Compound, Symmetry, Functional, Calculated smallest direct gap [eV]
ordered ZnS₀.₂₅Se₀.₇₅, Cm, PBE0+SOC, 2.997
CdZn₂Se₃, Imm2, HSE06, 1.979